Computed values

Ti6Al2O, (0001) film, approximately 9 Å thick, indexed in the ordered unit cell, with Zr on the outermost Ti sites by PBEsol+DMFT => largest local d moment surviving at long times in the paramagnet 0.194 μB, largest equal-time local magnetic moment of any d shell 1.636 μB, quasi-particle mass in units of the bare band mass 1.077
V2Co2Au (P4/mbm) by PBEsol+DMFT => largest local d moment surviving at long times in the paramagnet 0.310 μB, largest equal-time local magnetic moment of any d shell 1.925 μB
Ti2MnFePt2Al2 (P-4m2), substitutional silver on the iron site, 1 of 4 replaced by PBEsol+DMFT => largest local d moment surviving at long times in the paramagnet 1.141 μB, largest equal-time local magnetic moment of any d shell 1.911 μB
B35 FeGe, (10-11) slab, 7.7 Å thick film by PBEsol+DMFT => largest local d moment surviving at long times in the paramagnet 1.250 μB, largest equal-time local magnetic moment of any d shell 2.058 μB, quasi-particle mass in units of the bare band mass 2.686
C15 TaV2 by PBEsol+DMFT => largest local d moment surviving at long times in the paramagnet 0.219 μB, largest equal-time local magnetic moment of any d shell 1.870 μB
Zr11TaCo2Ga4 (Amm2) by PBEsol+DMFT => largest local d moment surviving at long times in the paramagnet 0.064 μB, largest equal-time local magnetic moment of any d shell 1.445 μB
TiW2NbO8 (Pmm2), substitutional tantalum on the tungsten site (site 2 of 2), 1 of 4 replaced by PBEsol+DMFT => largest local d moment surviving at long times in the paramagnet 0.292 μB, largest equal-time local magnetic moment of any d shell 1.471 μB
Mo2Zn9Al3 (P-3m1), neutral zinc on the molybdenum site, 42-atom simulation cell by PBEsol+DMFT => largest local d moment surviving at long times in the paramagnet 0.031 μB, largest equal-time local magnetic moment of any d shell 1.702 μB
Ag2B2MnO6 (R-3), substitutional germanium on the boron site, 1 of 8 replaced by PBEsol+DMFT => largest local d moment surviving at long times in the paramagnet 3.924 μB, largest equal-time local magnetic moment of any d shell 4.000 μB
WMo3 (Fm-3m) by PBEsol+DMFT => largest local d moment surviving at long times in the paramagnet 0.096 μB, largest equal-time local magnetic moment of any d shell 1.745 μB, quasi-particle mass in units of the bare band mass 1.074
VS2N3Cl2 (P-1), neutral vacant nitrogen site (next to 2 S), 32-atom simulation cell by PBEsol+DMFT => largest local d moment surviving at long times in the paramagnet 0.789 μB, largest equal-time local magnetic moment of any d shell 1.724 μB
Rh6SnSb (Fm-3m) by PBEsol+DMFT => largest local d moment surviving at long times in the paramagnet 0.087 μB, largest equal-time local magnetic moment of any d shell 1.232 μB